[DFT (r2SCAN)] amorphous Ga-Zn oxide (Ga:Zn = 2:1), O atom (bonded to 3 Ga; 2.43 Å from the defect) at an O vacancy holding two H (charge +2; as one H on metal and a hydroxyl; the missing O was bonded to 2 Ga and 2 Zn; nearest metals Ga at 1.9 Å, Zn at 1.9 Å, Ga at 2.4 Å, Zn at 2.5 Å and Zn at 3.3 Å) (remark: not checked against measurements; a learned potential made the glass; without the cell's charged background, about 0.2 eV higher per unit of positive charge; with the core hole its sign may differ): initial-state O 1s binding-energy shift (relative to its element's mean in the defect-free film) = -0.34 eV, initial-state O 1s binding-energy shift (relative to the same atom without the defect) = 0.35 eV
[DFT (r2SCAN)] amorphous In-Ga-Zn oxide (In:Ga:Zn = 1:4:1), O atom (bonded to 1 Ga and 2 Zn; 3.67 Å from the defect) at interstitial H (charge +1; as a hydroxyl; nearest metals Zn at 2.5 Å, Ga at 2.5 Å, Ga at 2.6 Å, Zn at 2.6 Å and Ga at 2.7 Å) (remark: not checked against measurements; a learned potential made the glass; without the cell's charged background, about 0.2 eV higher per unit of positive charge; with the core hole its sign may differ): initial-state O 1s binding-energy shift (relative to its element's mean in the defect-free film) = -0.57 eV, initial-state O 1s binding-energy shift (relative to the same atom without the defect) = 0.10 eV